Computed values

stannous sulfate (SnSO4), 2D sheet | HSE06@PBE | EA 3.22 eV
CuBiS2 (Amm2) | DFT (PBEsol) | ρ 7.143 g/cm³ | mean NN distance 2.486 Å | unit-cell parameter a 3.568 Å | unit-cell parameter b 3.588 Å | c-axis lattice parameter 12.23 Å | Bi-site bond length averaged over the 8 nearest neighbours 2.904 Å [experiment: CuBiS2 (emplectite, Pnma): density = 6.38 g/cm³ (298 K, specific gravity)]
CuGaTi2O6 (R3) | DFT (PBE) | c33 245.8 GPa | c44 40.26 GPa | polycrystalline Poisson's ratio ν (Hill average) 0.345 | longitudinal wave velocity of the polycrystalline aggregate 6.904 km/s | transverse acoustic velocity v_T in polycrystalline form 3.355 km/s | elastic Debye temperature θ_D 512.9 K
TiGe3O8 (Pmmm) | DFT (PBE) | V/N 10.0 Å³/atom